formula & symmetry & theory & enthalpy of formation [eV atom⁻¹] \\
\hline
Ru$_{8}$VSi$_{7}$ & Pm$\bar{3}$m, no. 221 & DFT-r2SCAN & -0.6 \\